DFT results

hexagonal BaGeSi3O9 [No. 188] was studied in GGA-PBE, where its directionally averaged hole effective mass (harmonic mean) equals 2.268 mₑ.

rhombohedral ordered Sn0.5Si0.5P [No. 160] was studied in rev-vdW-DF2 (remark: doubtful), where its directionally averaged hole effective mass (harmonic mean) equals 0.418 mₑ.

monoclinic ordered InAl0.5Ga0.5O3 [No. 8] (under biaxial strain of +0.75% in the (001) plane) was studied in GGA-PBE (remark: doubtful), where its directionally averaged hole effective mass (harmonic mean) equals 6.083 mₑ.

orthorhombic Al3PAsSb [No. 44] was studied in DFT-LDA, where its directionally averaged hole effective mass (harmonic mean) equals 0.240 mₑ, its VRH shear modulus G equals 37.59 GPa, its Hill-averaged Young's modulus equals 96.00 GPa, its ν (Hill average) equals 0.277 and its HV (empirical estimate) equals 5.676 GPa.

Within GGA-PBEsol, orthorhombic ordered Ge0.5Si0.5O2 [No. 20] is found to have a directionally averaged hole effective mass (harmonic mean) of 2.582 mₑ.

Within GGA-PBEsol, hexagonal cesium cadmium tribromide (uniaxial strain ∥ [0001]: -0.5%) (remark: doubtful) is found to have a directionally averaged hole effective mass (harmonic mean) of 0.927 mₑ.

Within GGA-PBEsol, monoclinic ZnAl2GeN4 [No. 6] (fixed ZnAl2SnN4 cell) is found to have a directionally averaged hole effective mass (harmonic mean) of 0.588 mₑ.

cubic rubidium trifluorocadmate [No. 221] (under biaxial strain of -0.75% in the (110) plane) was studied in r²SCAN (remark: doubtful), where its directionally averaged hole effective mass (harmonic mean) equals 1.010 mₑ.

Within TPSS, rhombohedral GaAlO3 [No. 160] (under biaxial strain of +1% in the (0001) plane) is found to have a directionally averaged hole effective mass (harmonic mean) of 0.734 mₑ, an E(ε) − E(0) of 2.732 meV per atom and a direction-averaged in-plane stress σip (positive for tension) of 4.841 GPa.

Na2TaO3 [C2/m] was studied in rSCAN, where its directionally averaged hole effective mass (harmonic mean) equals 1.831 mₑ.

Within r²SCAN, trigonal ordered Sn0.5Ge0.5O2 [No. 150] is found to have a directionally averaged hole effective mass (harmonic mean) of 1.565 mₑ.

NaHSO4 [P21/c] was studied in GGA-PBE (remark: doubtful), where its directionally averaged hole effective mass (harmonic mean) equals 8.246 mₑ.

orthorhombic Sn3HfO8 [No. 47] was studied in GGA-PBEsol, where its directionally averaged hole effective mass (harmonic mean) equals 1.514 mₑ.

A sheet of ZrSSe (+1% biaxial strain in its plane) was studied in rSCAN, where its directionally averaged hole effective mass (harmonic mean) equals 0.238 mₑ, its E(ε) − E(0) equals 2.143 meV per atom and its average in-plane stress (tensile positive) equals 0.870 N/m.

Within GGA-PBEsol, monoclinic ordered Hf0.5Zr0.25Ti0.25O2 [No. 8] (at 8 gigapascals) is found to have a directionally averaged hole effective mass (harmonic mean) of 2.490 mₑ.

monoclinic InGaAlP3 [No. 8] (under biaxial strain of -1.6% in the (100) plane) was studied in GGA-PBEsol, where its directionally averaged hole effective mass (harmonic mean) equals 0.263 mₑ, its E(ε) − E(0) equals 5.750 meV per atom and its direction-averaged in-plane stress σip (positive for tension) equals -2.608 GPa.

Within r²SCAN, TlSbO3 [R-3] (on the lattice of BiSbO3) is found to have a directionally averaged hole effective mass (harmonic mean) of 0.823 mₑ.

MgSn5O6 [Pm] (at 2.5 GPa) was studied in r2SCAN+D3(BJ), where its directionally averaged hole effective mass (harmonic mean) equals 0.774 mₑ.

ZnSnO3 [R3c] (+2% biaxial strain in the (0001) plane) was studied in DFT-LDA (remark: doubtful), where its directionally averaged hole effective mass (harmonic mean) equals 3.326 mₑ.

Within PBE+D3(BJ), WMo3S3Se5 [P3m1] (remark: doubtful: the gap is so narrow that the bands may be inverted) is found to have a directionally averaged hole effective mass (harmonic mean) of 1.143 mₑ.

trigonal ordered In0.5Ga0.5S0.375Se0.625 [No. 156] (+4.5% [1-100]/[0001] shear strain) was studied in PBE+D3(BJ) (remark: doubtful), where its directionally averaged hole effective mass (harmonic mean) equals 0.330 mₑ.

Within SCAN, orthorhombic RbPbI2Br [No. 47] (at 4 gigapascals) is found to have a directionally averaged hole effective mass (harmonic mean) of 0.249 mₑ.

cubic strontium titanium oxide [No. 221] was studied in WC (remark: doubtful), where its directionally averaged hole effective mass (harmonic mean) equals 1.118 mₑ.

Within mBJ, trigonal BeMgO2 [No. 156] is found to have a directionally averaged hole effective mass (harmonic mean) of 3.229 mₑ.